{"formula": "HF2⁻ attack on a TaO(OH)2-OTaO(OH)2 cluster representing Ta2O5 with Ta–O bond rupture in aqueous medium", "case": "explicit solvation by 6 further H2O, 1 mol dm⁻³ etchant, mechanism in which the metal first coordinates the new ligand", "xc": "ωB97M-V/SMD//B3LYP-D4", "remark": "this method missed its lab check; includes the metal's uptake of water; the metal may hold too few waters; forms with a further bridge, which can be much lower, were left out", "Gibbs free energy at 25 °C of the 3rd intermediate (bond uncleaved, newly coordinated non-aqua ligand on the metal) minus that of the isolated reactants [kJ mol⁻¹]": -135.1, "Gibbs free energy change from the separated reactants to the product complex at 25 °C [kJ mol⁻¹]": -138.4}
{"formula": "MoO2Br2 adsorbed on Si-terminated Mo3Si(110) precovered with 7.4 Br per nm²", "case": "1.35 nm² cell", "xc": "rev-vdW-DF2", "remark": "this method missed its lab check on clean surfaces; it may split as it lands; it binds differently on the clean surface", "ΔΔE_ads vs. clean surface (positive = weaker binding) [eV]": 3.02}
{"formula": "α-quartz SiO2(0001) with 9.7 geminal silanols per nm²", "case": "etch step (*O)SiF3 + CH3F(g) → *OCH3 + SiF4(g) (CH3F breaking the last Si-O back bond; once the site has reacted with 1 HF), 1.44 nm² cell", "xc": "RPBE//r2SCAN+rVV10", "remark": "not checked against measurements; a better way to the gas may need less; other bonds change too", "E_des of the gaseous product [eV]": -0.09}
{"formula": "β-Si3N4(0001) with 6.0 NH2 and 6.0 NH per nm²", "case": "band of the C-C stretch of CH bonded to two C and Ru (mixed with the bend of CH bonded to two C and Ru; the higher in wavenumber of 2 such; 2 modes per cell) at the reacting site after the step N-H* + RuCp2 → N-Ru(C5H5)* + CpH, 1.5 nm² cell", "xc": "HSE06-D3(BJ)", "remark": "such values missed their lab check in r2SCAN+rVV10; the product may have lower forms", "intensity-weighted ⟨ν̃_harm⟩ [cm⁻¹]": 1403}
{"formula": "pristine C54 TiSi2(001)", "case": "C atom (bonded to 3 H and C, and to Ti of the surface) of intact adsorbed SiH3(NiPr2), surface coverage 0.64 nm⁻²", "xc": "r2SCAN+rVV10", "remark": "the thin slab distorts; the surface is metastable, as it has a lower form; a bond of the surface opens", "shortest C–H bond [Å]": 1.09, "d_max(C–H) [Å]": 1.11, "C–C bond length [Å]": 1.54, "C–Ti bond length to the surface [Å]": 2.67, "height h above the top non-H atom of the adsorbate-free slab [Å]": 2.6}
{"formula": "Pd migration along the fcc Rh Σ11 (113)[1-10] symmetric tilt GB", "xc": "GGA-PBEsol", "remark": "the same calculation in r2SCAN missed its lab check", "substitutional palladium energy relative to the most stable palladium state there [eV]": 0.00, "energy of the Pd–vacancy pair on the Rh lattice sites above the Pd ground-state configuration there [eV]": 1.63}
{"formula": "adsorbate-free Cu(100)", "case": "O atom (bonded to Mo, and to Cu of the surface) of intact adsorbed MoO2Cl2, surface coverage 0.99 nm⁻²", "xc": "r2SCAN ΔSCF on r2SCAN+rVV10 geometries", "remark": "not checked against measurements; at best metastable, as a reacted form is lower", "O 1s binding energy shift relative to O bonded to Mo in gas-phase MoO2Cl2 (work function of the adsorbate-free surface added) [eV]": -3.44, "O 1s BE shift, initial-state part (adsorbate-free surface WF added, reference: O bonded to Mo in gas-phase MoO2Cl2) [eV]": -0.34, "O 1s BE shift due to final-state effects, referenced to O bound to Mo in MoO2Cl2 vapor (WF of the adsorbate-free surface added to the BE) [eV]": -3.10}
{"formula": "surface-bound Ru(CH3CH(CH2)CH3)Cl3 on RuAl(110) with mixed aluminum–ruthenium termination", "xc": "rev-vdW-DF2", "nearest surface Al distance from adsorbate Ru [Å]": 2.32, "nearest-neighbor distance from adsorbate Ru to surface Ru [Å]": 2.84, "nearest surface Ru distance from adsorbate C [Å]": 2.34, "nearest surface Ru distance from adsorbate H [Å]": 1.76, "nearest surface Ru distance from adsorbate Cl [Å]": 2.37, "Ru–C bond length in the adsorbate [Å]": 2.10}